Within G0W0@r2SCAN (with r2SCAN's spin-orbit coupling added), As2TeSe2 (C2/m, no. 12) is found to have a calculated direct bandgap Eg,dir (G0W0 with SOC) of 1.10 eV and a calculated Eg,dir − Eg (G0W0+SOC) of 0.13 eV.
The (100) surface of TiNbAl2 (I4/mmm) was studied in GGA-PBEsol, where its E_surf equals 1.93 J m-2.
Within r²SCAN, Ir6Ge2B (P-62m) is found to have an enthalpy of formation of 0.05 eV atom⁻¹.
DyFeSi (P4/nmm, no. 129) was studied in r²SCAN, where its average volume per atom equals 18.0 Å^3/atom.